[DFT (PBEsol)] Ge2P2Te, 2D sheet, +1.2% equibiaxial in-plane strain: mean nearest-neighbor separation = 2.433 Å, thickness excluding van der Waals radii = 7.631 Å, shortest Te–neighbor distance in the first coordination shell = 2.769 Å, maximum first-shell Te–neighbour separation r_max = 2.769 Å
[DFT (PBE)] CoCd2TeO6 (Fm-3m), with the lattice vectors of CoPb2TeO6 (remark: doubtful): density of states N(E) averaged over approximately EF ± 0.2 eV = 0.663 states/eV per atom